{"compound": "Rb2ZnCoF6", "space_group": "Fm-3m", "method": "r2SCAN+U shifted to the HSE06 gap", "long-wavelength refractive index": 1.53, "high-frequency relative permittivity": 2.34, "refractive index at 589 nm": 1.54, "Abbe number (νd)": 82, "optical absorption edge at 1 μm⁻¹ (direct transitions only) [eV]": 6.66, "computed absorption threshold measured from the band-gap energy [eV]": 1.49}
{"compound": "Rb2FeNpO6", "space_group": "Fm-3m", "method": "r2SCAN+U shifted to the HSE06 gap", "long-wavelength refractive index": 2.31, "high-frequency relative permittivity": 5.32, "refractive index at 589 nm": 2.46, "optical absorption edge at 1 μm⁻¹ (direct transitions only) [eV]": 3.08, "computed absorption threshold measured from the band-gap energy [eV]": 0.66, "optical absorption edge at 10 μm⁻¹ (direct transitions only) [eV]": 3.49}
{"compound": "GdInSe2", "space_group": "R-3m", "method": "r2SCAN+rVV10 shifted to the HSE06 gap", "long-wavelength refractive index": 2.94, "high-frequency relative permittivity": 8.65, "refractive index at 589 nm": 3.48, "optical anisotropy Δn in the long-wavelength limit": 0.147, "birefringence at 589 nm": 0.373, "optical absorption edge at 1 μm⁻¹ (direct transitions only) [eV]": 2.06}
{"compound": "SrCoZr2N4", "space_group": "Cmcm", "method": "r2SCAN shifted to the HSE06 gap", "long-wavelength refractive index": 3.50, "high-frequency relative permittivity": 12.3, "refractive index at 589 nm": 2.88, "optical anisotropy Δn in the long-wavelength limit": 0.569, "birefringence at 589 nm": 1.047, "optical absorption edge at 1 μm⁻¹ (direct transitions only) [eV]": 1.33}
{"compound": "monoclinic C12H12Cl2N4O4Pd", "space_group": "Cc, No. 9", "method": "r2SCAN+rVV10 shifted to the HSE06 gap", "long-wavelength refractive index": 1.88, "high-frequency relative permittivity": 3.53, "refractive index at 589 nm": 1.97, "optical anisotropy Δn in the long-wavelength limit": 0.366, "birefringence at 589 nm": 0.476, "Abbe number (νd)": 12}
{"compound": "monoclinic K2CeInCl8", "space_group": "P2/m, No. 10", "method": "r2SCAN+U shifted to the HSE06 gap", "long-wavelength refractive index": 1.62, "high-frequency relative permittivity": 2.63, "refractive index at 589 nm": 1.64, "optical anisotropy Δn in the long-wavelength limit": 0.064, "birefringence at 589 nm": 0.069, "Abbe number (νd)": 45}
{"compound": "triclinic C24H18N10O10", "space_group": "P-1, No. 2", "method": "r2SCAN+rVV10 shifted to the HSE06 gap", "long-wavelength refractive index": 1.83, "high-frequency relative permittivity": 3.36, "refractive index at 589 nm": 1.90, "optical anisotropy Δn in the long-wavelength limit": 0.509, "birefringence at 589 nm": 0.585, "Abbe number (νd)": 16}
{"compound": "monoclinic C2H9Ag2N2S3Sb", "space_group": "Pc, No. 7", "method": "r2SCAN+rVV10 shifted to the HSE06 gap", "long-wavelength refractive index": 2.25, "high-frequency relative permittivity": 5.07, "refractive index at 589 nm": 2.39, "optical anisotropy Δn in the long-wavelength limit": 0.091, "birefringence at 589 nm": 0.122, "Abbe number (νd)": 11}